Formula, System, Theory, Remark, H–C distance of the forming or breaking bond in the activated complex [angstrom], Ru–O distance of the forming or breaking bond in the activated complex [angstrom], O–H distance of the forming or breaking bond in the activated complex [angstrom], "rTS(Ru–C), shortest of 5 reacting contacts [angstrom]", "Reacting Ru-C distance at the transition state, longest of 5 [angstrom]"
a-SiO₂ with a surface OH coverage of 4.1 per nm², "reaction [C4H9O3P]H* + RuCp2 → [C4H9O3P]Ru(C5H5)* + CpH (RuCp2 = bis(cyclopentadienyl)ruthenium) at a full inhibitor layer of butylphosphonic acid (bound by BuPO3H2 + OH* → PC4H10O3* + H2O; 3.4 per nm²), 1.45 nm² surface unit cell", r2SCAN+rVV10, one patch of a glass that a learned potential made; the slab has a lower form, 1.54, 2.27, 1.12, 2.41, 3.65